Computed values

compound	space group	theory	E_form [eV/atom]
TaNbC	P3m1, #156	GGA-PBEsol	-0.61
Te3MoO12	P4/m, #83	GGA-PBEsol	-1.07